According to PBEsol, AlScYN3 (Imm2) (-1.2% uniaxial strain along [001]) has a hole effective mass (harmonic mean over directions) of 0.410 m_0, an E_strained − E_unstrained of 2.004 meV per atom and a tension-positive uniaxial stress of -4.622 GPa.
According to PBEsol, AlGa5N6 (Cm) (+2.4% biaxial strain in the (010) plane, other dimensions held) has a hole effective mass (harmonic mean over directions) of 0.372 m_0, an E_strained − E_unstrained of 17.67 meV per atom and a mean in-plane stress σ∥ (positive = tensile) of 10.17 GPa.
According to r2SCAN, MgGe3Zn2O6 (P3m1) has a hole effective mass (harmonic mean over directions) of 0.979 m_0.
At the LDA level, SnZrBa2O6 (P4/mmm) (-1.2% biaxial strain in the (001) plane) shows a hole effective mass (harmonic mean over directions) of 1.341 m_0, an E_strained − E_unstrained of 4.882 meV per atom and a mean in-plane stress σ∥ (positive = tensile) of -4.722 GPa.
At the r2SCAN level, Sn2SrPbO6 (P4/mmm) (remark: doubtful) shows a hole effective mass (harmonic mean over directions) of 1.339 m_0.
According to optB88-vdW, α-AlF3 (on the lattice of GaF3) (remark: doubtful) has a hole effective mass (harmonic mean over directions) of 5.789 m_0.
At the PBE level, Ca2OF2 (Cmmm) (remark: doubtful) shows a hole effective mass (harmonic mean over directions) of 2.644 m_0.
At the PBEsol level, Hg3Mg3SeTe5 (P3m1) (remark: doubtful: the gap is so narrow that the bands may be inverted) shows a hole effective mass (harmonic mean over directions) of 0.115 m_0.
At the rSCAN level, HgCd4S2Te3 (Cm) shows a hole effective mass (harmonic mean over directions) of 0.158 m_0.
At the r2SCAN level, GeSiO4 (I-4) (+2.4% biaxial strain in the (110) plane, other dimensions held) (remark: doubtful) shows a hole effective mass (harmonic mean over directions) of 5.294 m_0.
According to PBE, SnZnCdO4 (Pmma) (+1.6% biaxial strain in the (001) plane) (remark: doubtful) has a hole effective mass (harmonic mean over directions) of 3.362 m_0.
At the r2SCAN level, TiHf2O6 (P-3m1) (on the lattice of Hf2ZrO6) shows a hole effective mass (harmonic mean over directions) of 0.703 m_0.
At the r2SCAN+D3(BJ) level, Be2RbBO3F2 (R32) (remark: doubtful) shows a hole effective mass (harmonic mean over directions) of 2.543 m_0.
At the GFN1-xTB (tight binding) level, W2Mo2S3Se5 (P3m1) (-3% biaxial strain in the (0001) plane) shows a hole effective mass (harmonic mean over directions) of 1.224 m_0, an E_strained − E_unstrained of 20.74 meV per atom and a mean in-plane stress σ∥ (positive = tensile) of -6.288 GPa.
According to r2SCAN, wurtzite GaAs (P63mc) (-2.25% uniaxial strain along [11-20], other dimensions held) has a hole effective mass (harmonic mean over directions) of 0.154 m_0, an E_strained − E_unstrained of 5.414 meV per atom and a tension-positive uniaxial stress of -3.415 GPa. Measurements on unstrained GaAs (F-43m) find a hole mass of 0.5 m_e (298 K).
At the SCAN level, GaInAl2O6 (R3) shows a hole effective mass (harmonic mean over directions) of 1.716 m_0.
According to GLLB-SC, AlIn2N3 (Cmcm) has a hole effective mass (harmonic mean over directions) of 0.948 m_0.
At the PBE level, SnTiCaBaO6 (I-4) (on the lattice of SrCaTiSnO6) (remark: doubtful) shows a hole effective mass (harmonic mean over directions) of 1.450 m_0.
At the PBEsol level, MoPbSr2O6 (Fm-3m) shows a hole effective mass (harmonic mean over directions) of 0.285 m_0.
According to LDA, Cd5PbS2Se4 (Cm) (-1.5% uniaxial strain along [010]) (remark: doubtful) has a hole effective mass (harmonic mean over directions) of 0.783 m_0.
According to PBE, Au3AgS2 (C2/m) (remark: doubtful: the gap is so narrow that the bands may be inverted) has a hole effective mass (harmonic mean over directions) of 1.683 m_0.
At the PBE level, InScN2 (R-3m) (+1.5% uniaxial strain along [0001]) shows a hole effective mass (harmonic mean over directions) of 0.428 m_0, an E_strained − E_unstrained of 2.624 meV per atom and a tension-positive uniaxial stress of 4.582 GPa.
According to r2SCAN+rVV10, Ga3InSe3S (P3m1) (+1% uniaxial strain along [0001]) has a hole effective mass (harmonic mean over directions) of 0.351 m_0.
According to rev-vdW-DF2, 3R-MoSe2 (R3m) (+0.75% biaxial strain in the (0001) plane) has a hole effective mass (harmonic mean over directions) of 0.899 m_0, an E_strained − E_unstrained of 1.465 meV per atom and a mean in-plane stress σ∥ (positive = tensile) of 1.474 GPa. Experiment gives MoSe2 (phase not stated) a hole mass of 0.75 m_e (monolayer, spin-resolved, heavier of two spin-split valence bands).
According to SCAN, an isolated sheet of PtSnS4 has a hole effective mass (harmonic mean over directions) of 0.487 m_0.
At the LDA level, In4Te2SeS (Pm) (remark: doubtful: the gap is so narrow that the bands may be inverted) shows a hole effective mass (harmonic mean over directions) of 0.084 m_0.
At the PBE level, Bi3PO7 (P-1) shows a hole effective mass (harmonic mean over directions) of 1.568 m_0.
According to TASK, GaIn2P3 (I-4m2) (-2% biaxial strain in the (110) plane) has a hole effective mass (harmonic mean over directions) of 0.237 m_0.
According to revTPSS, TiSiO4 (P2) (+3.6% biaxial strain in the (001) plane, other dimensions held) (remark: doubtful) has a hole effective mass (harmonic mean over directions) of 2.551 m_0.
According to WC, Al2YLaO6 (R32) (remark: doubtful) has a hole effective mass (harmonic mean over directions) of 0.983 m_0.
According to LDA, BiGe2SbTe5 (P3m1) has a hole effective mass (harmonic mean over directions) of 0.107 m_0.
According to PBEsol, Cd3S2Se (P3m1) (-1% biaxial strain in the (10-10) plane) has a hole effective mass (harmonic mean over directions) of 0.275 m_0, an E_strained − E_unstrained of 1.376 meV per atom and a mean in-plane stress σ∥ (positive = tensile) of -0.773 GPa.